Simulation summary

Formula, System, Functional, Remark, Core-level O 1s binding-energy shift (relative to the same site in the perfect crystal) [eV], Core-level O 1s binding-energy shift (relative to the mean over O's sites in the perfect crystal) [eV]
monoclinic zirconium oxide, "pair made of the Zr vacancy and substitutional Cl on the O site (V_Zr–Cl_O), charge -1, on the O site with 3 Zr at 2.05 to 2.16 Å, atom: O with 1 Cl at 1.67 Å and 2 Zr at 2.17 to 2.36 Å, 1.7 Å from the defect", PBEsol ΔSCF on r2SCAN geometries, such values missed their lab check, 1.85, 1.62